{"formula": "TlCaScBr6", "sg": "P-31c", "xc": "r2SCAN+rVV10", "formation energy [eV per atom]": -1.83}
{"formula": "orthorhombic In5ZnCa6", "sg": "Cmmm, No. 65", "xc": "r2SCAN", "formation energy [eV per atom]": -0.52}
{"formula": "monoclinic BiCeTl2S4", "sg": "P2/m, No. 10", "xc": "r2SCAN+rVV10", "formation energy [eV per atom]": -1.09}
{"formula": "orthorhombic Ga3AgMg2", "sg": "Pmm2, No. 25", "xc": "r2SCAN", "formation energy [eV per atom]": -0.12}
{"formula": "monoclinic Pd6RuV2", "sg": "C2/m, No. 12", "xc": "r2SCAN", "formation energy [eV per atom]": -0.19}
{"formula": "FeAsP", "sg": "P21/c", "xc": "r2SCAN", "formation energy [eV per atom]": -0.27}
{"formula": "tetragonal LaCa5Sr4", "sg": "P4/mmm, No. 123", "xc": "r2SCAN", "formation energy [eV per atom]": 0.04}
{"formula": "triclinic K4U5O21Te2", "sg": "P-1, No. 2", "xc": "r2SCAN", "formation energy [eV per atom]": -2.74}
{"formula": "tetragonal AgFrO", "sg": "I4/mmm, No. 139", "xc": "r2SCAN+rVV10", "formation energy [eV per atom]": -0.83}
{"formula": "orthorhombic PdLa2Ge3", "sg": "Imm2, No. 44", "xc": "r2SCAN", "formation energy [eV per atom]": -0.95}
{"formula": "K7Pt4(CN)16·6H2O", "sg": "P-1", "xc": "r2SCAN+rVV10", "formation energy [eV per atom]": -0.45}
{"formula": "triclinic C10H7NO2", "sg": "P-1, No. 2", "xc": "r2SCAN+rVV10", "formation energy [eV per atom]": -0.13}
{"formula": "monoclinic PdNi2Si2", "sg": "C2/m, No. 12", "xc": "r2SCAN", "formation energy [eV per atom]": -0.48}
{"formula": "rhombohedral La4N2Br", "sg": "R-3m, No. 166", "xc": "r2SCAN+rVV10", "formation energy [eV per atom]": -1.43}
{"formula": "orthorhombic Pt4Co3Fe", "sg": "Pmma, No. 51", "xc": "r2SCAN", "formation energy [eV per atom]": -0.20}
{"formula": "monoclinic SnCuLa2", "sg": "P21/m, No. 11", "xc": "r2SCAN", "formation energy [eV per atom]": -0.54}
{"formula": "tetragonal ordered Sr0.75Ca0.25Sn3", "sg": "P4/mmm, No. 123", "xc": "r2SCAN", "formation energy [eV per atom]": -0.37}
{"formula": "cubic RhRuMgGe", "sg": "F-43m, No. 216", "xc": "r2SCAN", "formation energy [eV per atom]": -0.45}
{"formula": "rhombohedral ZrYAs2", "sg": "R-3m, No. 166", "xc": "r2SCAN", "formation energy [eV per atom]": -1.55}
{"formula": "BaAg2In2", "sg": "I4/mmm", "xc": "r2SCAN", "formation energy [eV per atom]": -0.34}
{"formula": "tetragonal Ga2RuNiY", "sg": "I-4m2, No. 119", "xc": "r2SCAN", "formation energy [eV per atom]": -0.55}
{"formula": "RbK2Tl3I6", "sg": "C2/m", "xc": "r2SCAN+rVV10", "formation energy [eV per atom]": -1.19}
{"formula": "orthorhombic Sr2PoO4", "sg": "Pbam, No. 55", "xc": "r2SCAN", "formation energy [eV per atom]": -2.26}
{"formula": "monoclinic Lu2O3", "sg": "C2/m", "xc": "r2SCAN", "formation energy [eV per atom]": -3.82, "observed": "Lu2O3 (Ia-3): formation enthalpy -1900 kJ/mol"}